{"compound": "CsRbAg2HfSe4", "space_group": "P2", "system": "neutral Cs-site vacancy, 36 atoms per supercell, pure elements as reference", "method": "LDA", "remark": "doubtful: it includes the strain energy of another functional's geometry", "formation enthalpy [eV]": 3.3}
{"compound": "MoOBr4", "space_group": "I4", "system": "Cl at the O position, 1 of 5 replaced", "method": "MS1", "total spin moment per cell [Bohr magnetons]": 1, "maximum atom-resolved spin moment [Bohr magnetons]": 0.484}